| Crystal | Symmetry | Functional | Calculated band gap [eV] |
|---|---|---|---|
| CaIn(BO3)2 | R-3 | r2SCAN | 0.00 |
| orthorhombic FrMnInF6 | Imma | HSE06 | 3.41 |
| Ag12Au3Ga | P4/mmm | r2SCAN | 0.00 |
| orthorhombic KSrMnO4 | P2_12_12_1 | r²SCAN+U | 2.01 |